{"compound": "ZnBe₃Se₄", "space_group": "No. 215", "system": "carriers: holes", "method": "a thermal average over PBEsol's bands (fitted to HSE06's, with spin-orbit coupling)", "valence-band conductivity effective mass based on HSE06 bands [mₑ]": 0.671}